Calculated properties

rutile-type iridium(IV) oxide (001) surface, 8.0 Å thick by DFT (PBE) → surface energy 2.45 J/m²
Cd<sub>3</sub>SSe<sub>2</sub> (P-3m1, trigonal), point defect P<sub>S</sub>, on 1 of 4 sublattice sites by DFT (LDA) (remark: doubtful) → density of states within about 0.4 eV of the Fermi level 0.277 states/eV per atom
2H-metallic silver (10-10) surface, 9.9 Å thick by DFT (LDA) (remark: doubtful: it includes the strain energy of another functional's geometry) → surface energy 1.15 J/m²; vs measured: Ag (Fm-3m): mean surface energy = 1.14 J/m² (crystal-vapour)
MoSeTe (P-3m1, trigonal), +1.2% biaxial strain in the (0001) plane, indexed on the ordered cell by PBE0@PBE → computed widest gap near the Fermi level 1.531 eV, computed gap between filled and empty levels 1.531 eV
AlInNSb (R3m, rhombohedral) by DFT (PBE) → volume 22.7 Å³ per atom
CdSiBi<sub>2</sub> (110) surface (I-42d, tetragonal), 9.2 Å thick by HSEsol → computed band gap 0.43 eV
barium hydride chloride, (100)-oriented slab, ~9 Å thick, outermost Ba replaced by Pb by DFT (PBE) → ionization energy 4.95 eV
WNbS<sub>2</sub>Se<sub>2</sub> (Pm, monoclinic), point defect P<sub>S</sub> (site 1 of 4), 25% P doping by r2SCAN+rVV10 (remark: doubtful: the cells may differ in a second way, such as a distortion that only some of them made, so their differences needn't come from the stated change) → density of states within about 0.4 eV of the Fermi level 0.452 states/eV per atom
ordered Zr<sub>0.5</sub>Ti<sub>0.5</sub>SnSe<sub>4</sub> (P2/m, monoclinic), two-dimensional crystal, thickness 1 layer by SevenNet-l3i5 (machine-learned potential) (remark: doubtful: it includes the strain energy of another functional's geometry) → formation energy -0.78 eV per atom
Ga<sub>2</sub>Co<sub>2</sub>ZnMn<sub>3</sub>N<sub>2</sub> (Fmmm, orthorhombic) by DFT (PBE) (remark: doubtful) → mean distance from Zn to its 2 nearest neighbours 2.066 Å
yttrium scandium nitride Y<sub>3</sub>Sc<sub>4</sub>N<sub>7</sub> (R3m, rhombohedral), point defect Pb<sub>Sc</sub> (site 2 of 4), on 1 of 12 sublattice sites by DFT (r2SCAN) → lattice constant a 3.323 Å, lattice constant c 56.86 Å, mean distance from the doped site to its 6 nearest neighbours 2.427 Å, change in volume per atom 1.398 %
AlGa<sub>2</sub>AsSb<sub>2</sub> (100) surface (Imm2, orthorhombic), 8.6 Å thick by WC (remark: doubtful: it includes the strain energy of another functional's geometry) → surface energy 0.62 J/m²